Simulation summary

| Formula | Space group | Case | Method | Result |
|---|---|---|---|---|
| PtSnTiS₆ | #146 | (0001) biaxial strain, ε = +2.4% | HSE06+D3(BJ) | lowest optical phonon at the zone centre (negative if imaginary) 42.55 cm⁻¹ |
| CdPb₂SSe₂ | #107 | - | LAK | theoretical smallest direct gap 1.474 eV |